{"formula": "orthorhombic Fe3NiP3", "sg": "Pnma", "xc": "r²SCAN", "magnetization M [μB per atom]": 0.00}
{"formula": "Hf2VSi2", "sg": "P4/mbm", "xc": "r²SCAN", "magnetization M [μB per atom]": 0.00}